First-principles data

compound & system & method & remark & result \\
\hline
the gas-phase reaction Sb(iBu)3 → Sb(iBu)2 + iBu & - & a collision-limit estimate on r2SCAN-D4//PBE0-D3(BJ) & not checked against measurements & log10 of an upper bound on the high-pressure rate constant in s⁻¹ at 200 °C -2.8; log10 of an upper bound on the high-pressure rate constant in s⁻¹ at 300 °C 1.3; log10 of an upper bound on the high-pressure rate constant in s⁻¹ at 400 °C 4.3 \\
gas-phase dissociative ionization e⁻ + Te(NH2)(NEtMe) → Te(NH2) + NEtMe⁺ (rearranged) + 2 e⁻ & - & CCSD(T)//ωB97X-D3(BJ) & not checked against measurements & thermochemical threshold at 0 K 7.13 eV \\
gas-phase reaction BiH2(nPr) → BiH2 + nPr & - & a collision-limit estimate on ωB97M(2)//PBE0-D3(BJ) & not checked against measurements & log10 of an upper bound on the high-pressure rate constant in s⁻¹ at 200 °C -3.1; log10 of an upper bound on the high-pressure rate constant in s⁻¹ at 300 °C 0.8; log10 of an upper bound on the high-pressure rate constant in s⁻¹ at 400 °C 3.4 \\
180° ferroelectric domain wall lying in the (10$\bar{1}$0) plane of wurtzite Al$_{0.796}$La$_{0.204}$N & zigzag IDB*, single disorder realization, 216 sites & HSE06 on r2SCAN+rVV10 geometries & not checked against measurements & domain-wall energy 134 mJ/m²; mean E$_{b}$ for domain wall motion by one step, wall kept flat 485 mJ/m² \\